DFT results

| compound | symmetry | case | method | remark | result |
|---|---|---|---|---|---|
| tetragonal O6Pb2SnTi | P4mm | - | DFT-PBEsol | - | wavenumber of the lowest-lying optical phonon at the Brillouin zone centre (negative if imaginary) -90.95 1/cm; mean high-frequency relative permittivity 6.768; n_∞ (orientational average) 2.602; Δn (n_e − n_o) -0.075 |
| cubic rubidium trifluorozincate | - | shear strain of +0.75% between the [110] and [001] directions | DFT-PBEsol | - | strain energy 0.090 meV per atom; τ_shear 0.286 GPa |
| tetragonal CCaFeO2 | P4/mmm | lattice fixed to that of SrFeCO2 | vdW-DF-C09 | - | electronic density of states near the Fermi level (within about 0.2 eV) 0.363 states/eV per atom; spin polarisation of the electronic states near the Fermi level -11.18 %; maximum atom-resolved spin moment 1.944 Bohr magnetons |
| zinc aluminate spinel | - | - | DFT-PBEsol | - | electron effective mass m* 0.34 m0 |
| tetragonal Co3Fe13 | P4/mmm | - | AM05 | - | magnetic moment per atom 2.24 μB/atom |
| trigonal chromium disulfide (CrS2) | P-3m1 | - | rev-vdW-DF2 | - | magnetic moment per atom 0.69 μB/atom |
| MnP-type PtGe | Pnma | - | DFT-PBE | - | electronic density of states near the Fermi level (within about 0.2 eV) 0.255 states/eV per atom |
| cubic manganese monoselenide (MnSe) | Fm-3m | - | DFT-PBEsol | not the ground state | electronic density of states near the Fermi level (within about 0.2 eV) 0.601 states/eV per atom; average Fermi velocity 5.602 10⁵ m/s; spin polarisation of the electronic states near the Fermi level -23.52 %; maximum atom-resolved spin moment 3.961 Bohr magnetons |